Computed values

formula	symmetry	system	theory	remark	result
NaNbO3 (defect pyrochlore)	-	stress-free	HSE06 on r2SCAN+rVV10 geometries	not checked against measurements; the defect-pyrochlore cell is probably only metastable; the defect-pyrochlore cell's phonons weren't tested	total energy with respect to the perovskite phase 478.2 meV per formula unit
direct conversion of solid ZrCl4 into ZrCl4 vapor	-	chain structure, space group P2/c, 2 formula units per primitive cell	rev-vdW-DF2	this method missed its lab check on differences between like compounds; probably too high, as the crystal has no thermal expansion or disorder	subl. entropy (298 K, 1 bar) 187 J/(mol K)
the third transition state in the aqueous cleavage of the Si-O bond of Si(OH)2-O in the ring Si(OH)2O(SiH2O) (a cluster model of strained SiO2) by OH⁻	-	3 further explicit waters, etchant at 1 mol/L, associative path; at this point: 2 H transfers	ωB97M-V/SMD//B3LYP-D4	-	bond order (Wiberg) of the Si–O linkage to the departing fragment 0.51; IAO net charge q(Si) of the central atom 1.85 e; charge of the departing O atom in the intrinsic atomic orbital basis -1.08 e
monoclinic (P21/c) Hf0.5Zr0.5O2 with Lu on 6.25% of the cation sites and Ta on 6.25% of the cation sites	-	stress-free, one quasi-random Hf14Zr14Lu2Ta2O64 cell	PBEsol	not checked against measurements	E − E_Pca2_1 -53.1 meV per formula unit
elementary step CH4* → CH3* + H* on CH3-precovered Mo(110) (5.3 CH3/nm²)	-	1.12 nm² cell	r2SCAN+rVV10//rev-vdW-DF2	the same calculation in rev-vdW-DF2 missed its lab check on clean surfaces' barriers; the barrier may be too high, as the path starts above the reactants' lowest state	intrinsic activation energy of the surface step, from the adsorbed reactant 1.12 eV; transition-state energy relative to the separately adsorbed products 1.17 eV; apparent activation energy relative to the gas-phase reactant 0.96 eV; ΔΔE_TS (covered − clean, each vs. gas phase) 0.47 eV
P substituting for Si at the Σ5 (310)[001] symmetric tilt grain boundary in fluorite CoSi2	-	1.12 solute atoms per nm²	r2SCAN + Landauer transport	this method missed its lab check on pure metals' clean boundaries; a lower structure may exist; may not be converged	RA_doped − RA_clean 0.1 fΩ m²; area-specific resistance 2.45 fΩ m²; average reflection probability R 66.1 %; Landauer G/A 0.2697 ×10¹⁵ S/m²
quartz (SiO2)	No. 154	Sn–O defect pair (Sn_Si–O_i), charge 0, C1 symmetry, local vibrational mode: the only one, in a phonon gap	r2SCAN	its lab check passed, but had no case like this	Δω_harm (¹⁶O → ¹⁸O at the defect O) -11.1 cm-1; isotopic shift in harmonic frequency on substituting ¹⁸O for ¹⁶O at a site 1.51 Å from the defect's O -27.2 cm-1
bare Si(100) slab with p(2×2) dimer buckling	-	Cl atom (bonded to Ta, and to Si of the surface; one of 2 alike) of intact adsorbed TaCl5, coverage 0.85 per nm²	HSE06 ΔSCF on r2SCAN+rVV10 geometries	not checked against measurements; partly dissociated, with a bond stretched by over 18%; at best metastable, as a reacted form is lower	ΔBE(Cl 2p3/2) vs. Cl bonded to Ta at 2.27 Å in TaCl5(g) -1.80 eV
CH2N_ad → CH2_ad + N_ad on IrSi (011) (Si-terminated, axes b < a < c)	-	-	rev-vdW-DF2	not checked against measurements	reaction energy with each species adsorbed separately 0.74 eV
gaseous AsH2Et	-	name: ethylarsine	binary-encounter-Bethe (BEB) theory on Hartree-Fock orbitals with an ωB97M-V threshold	not checked against measurements	maximum total electron-impact ionization cross section 10.3 Å²; electron kinetic energy at the ionisation cross-section peak (E_peak) 66 eV
Au_5/1T-HfS2 (monolayer)	-	lowest form found, unreacted with the surface	r2SCAN+rVV10	this method missed its lab check; rests on an intact structure that is metastable against reacting with the surface	Eb/n relative to isolated adatoms (positive = attractive) 1.21 eV; reaction energy for cluster(N) → cluster(N−1) + isolated adatom, all adsorbed 1.71 eV
amorphous mixed oxide of indium, gallium and zinc in the atomic proportions 5:1:6	-	O atom (bonded to 1 In, 1 Ga and 2 Zn; 2.84 Å from the defect) at an O vacancy holding one H (charge +1; as H on metal; the missing O was bonded to 1 In, 1 Ga and 2 Zn; nearest metals Zn at 1.9 Å, In at 2.0 Å, Ga at 2.9 Å, Zn at 3.5 Å and Zn at 3.6 Å)	r2SCAN	not checked against measurements; a learned potential made the glass; includes a lasting rearrangement of the glass; without the cell's charged background, about 0.2 eV higher per unit of positive charge; with the core hole its sign may differ	initial-state O 1s core-level shift (CLS) from the mean O binding energy in the defect-free film 0.81 eV; initial-state contribution to the O 1s binding energy shift, referenced to the same atom with no defect present 0.66 eV
the aqueous cleavage of the Ge-O bond of Ge(OH)F2-OGe(OH)3 (a cluster model of GeO2) by HF	-	3 further explicit waters, etchant at 1 mol/L, associative path	r2SCAN-D4/SMD//B3LYP-D4	this method missed its lab check	overall free-energy barrier ΔG‡ (25 °C, largest climb from the reactants or any earlier minimum, even an off-pathway one) 38.6 kJ mol⁻¹; log10(k_Eyring/s⁻¹) per bond at 25 °C with 1 mol/L etchant 6.0
lone cobalt atom on a free-standing one-layer 1T-HfSe2 membrane with two Se vacancies, one in each face and as near each other as possible	-	at the transition state for passing through	r2SCAN+rVV10	-	vertical distance from the sheet midplane 0.44 Å; net Bader charge of Co -0.60 e; Hirshfeld atomic spin moment, Co 1.35 μ_B; total spin moment M_tot 1 μ_B; closest Co–Hf distance 2.38 Å; closest Co–Se distance 2.63 Å
one Ti atom on a free-standing trigonal-prismatic (1H) WSe2 monolayer with two adjacent Se top-bottom pairs missing	-	-	HSE06+rVV10 on r2SCAN+rVV10 geometries	not checked against measurements; assumes that the spin changes freely; leaving the opening costs more	barrier to cross the sheet from its landing position 1.22 eV
clean tungsten (110) surface	-	tetrakis(dimethylamido)hafnium adsorbed on a full inhibitor layer of benzenethiol (bound by PhSH → C6H5* + S* + ½ H2; 2.0 per nm²), 1.48 nm² cell, gas at 10 Pa	transition-state theory on rev-vdW-DF2//r2SCAN+rVV10	not checked against measurements; with estimated vibrations	log10 of the equilibrium site occupancy (fraction of sites) by the intact molecule at 250 °C, neglecting reactions -7.8
monoclinic (P21/c) ZrO2 with Tm on 12.5% of the cation sites and compensating vacancies on 3.12% of the O sites	-	stress-free, one quasi-random Zr28Tm4O62 cell	LDA	not checked against measurements	shortest pseudocubic lattice parameter 5.150 Å; second-longest pseudocubic lattice parameter 5.168 Å; largest pseudocubic lattice parameter 5.298 Å
aqueous oxidation of the Si-C bond of Si(OH)3-CH2SiH3 (a cluster model of SiC or SiCO) by H2O2 with F⁻	-	3 further explicit waters, etchant at 1 mol/L, its parts already together, multistep oxidation	ωB97M-V/SMD//B3LYP-D4	this method missed its lab check	gas-phase electronic contribution to the activation free energy at 25 °C 11.7 kJ mol⁻¹; continuum solvation contribution to ΔG‡ at 25 °C 83.4 kJ mol⁻¹; ZPE part of the Gibbs barrier (25 °C) 4.0 kJ mol⁻¹; thermal enthalpy component of the free energy barrier at 25 °C -3.3 kJ mol⁻¹; entropic contribution (−TΔS‡) to the Gibbs free energy of activation at 25 °C 61.0 kJ mol⁻¹
reaction Al(C2H5)(Cp)* → Al(C2H5)* + (Cp)* on Al-terminated γ-TiAl(110)	-	-	RPBE//rev-vdW-DF2	no saddle was found on the path	barrier along the proposed path, relative to the adsorbed reactant 0.05 eV
O vacancy with two H inside, in amorphous InGaZnO (cation ratio In:Ga:Zn = 3:2:1)	-	mean over sites	HSE06 (relaxed in HSE06)	a learned potential made the glass; not checked against measurements; in r2SCAN it would probably ionise first at some sites	lowest saddle-point energy relative to the initial site for one H hop between metals, q = 0 0.74 eV; lowest single-step Ea (2 M–H → M–H + O–H, q = 0) 1.33 eV
monoclinic HfO2	No. 14	Fe atom occupying a Hf lattice site (FeHf), charge +1, spin 5/2, about C1 symmetry, nucleus: O with 1 Fe at 2.05 Å and 3 Hf at 2.10 to 2.22 Å, 2.05 Å from the atom with the most spin	HSE06	-	¹⁷O principal hyperfine coupling constant (smallest in magnitude) -9.97 MHz; ¹⁷O HFC principal value Aii (second largest in magnitude) -10.2 MHz; largest-magnitude principal value of the ¹⁷O hyperfine tensor -20.7 MHz; core spin-polarisation contribution to A_iso(¹⁷O) 3.17 MHz
am-InGaZnO4	-	O atom (bonded to 1 In, 1 Ga and 2 Zn; 2.72 Å from the defect) at an O vacancy (charge 0; the missing O was bonded to 1 In and 3 Zn; nearest metals In at 1.6 Å, Zn at 1.8 Å, Zn at 2.2 Å, Zn at 2.6 Å and In at 3.2 Å)	HSE06 on r2SCAN geometries	such values missed their lab check; a learned potential made the glass	¹⁷O quadrupole coupling constant (C_Q) 1.95 MHz
fragmentation pathway [TaOCl]⁺ → TaCl + [O]⁺ (gas phase)	-	-	ωB97M-V//ωB97X-D3(BJ)	not checked against measurements; a ground state's spin is unsure	dissociation energy at 0 K 13.52 eV
the gas-phase reaction Ti(OEt)4 + H2 → TiH(OEt)3 + EtOH	-	-	r2SCAN-D4//PBE0-D3(BJ)	not checked against measurements	reaction enthalpy at 298 K 150.3 kJ mol⁻¹